Crystal	Space group	Case	Method	Result
ScHfPtPd	F-43m	neutral Pt-on-Hf antisite, 32-atom cell	HSE06 hybrid DFT	density of states within about 0.4 eV of the Fermi energy 0.462 states/eV per atom
CrMoRu6	P-6m2	-	DFT-LDA	density of states within about 0.4 eV of the Fermi energy 1.002 states/eV per atom
Heusler SnPd2Sc	Fm-3m	-	r²SCAN+SOC	density of states within about 0.4 eV of the Fermi energy 0.453 states/eV per atom
Ag3KCl5F	Amm2	-	DFT (PBEsol)	density of states within about 0.4 eV of the Fermi energy 0.399 states/eV per atom
CuPt7	Fm-3m	-	WC	density of states within about 0.4 eV of the Fermi energy 1.172 states/eV per atom
PtIr3Y2Si4	C222	point defect As_Si (site 3 of 3), site fraction 1/12	TM	density of states within about 0.4 eV of the Fermi energy 0.455 states/eV per atom
β-Bi2Rh	-	neutral point defect V_Rh (site 2 of 2), supercell of 24 atoms	r2SCAN meta-GGA	density of states within about 0.4 eV of the Fermi energy 0.354 states/eV per atom
ordered Co3Al3.5Ga0.5	Pm	-	DFT (PBEsol)	density of states within about 0.4 eV of the Fermi energy 0.708 states/eV per atom; mixing enthalpy with respect to R-3m Co3Ga4 and R-3m Co3Al4 -5.236 meV/atom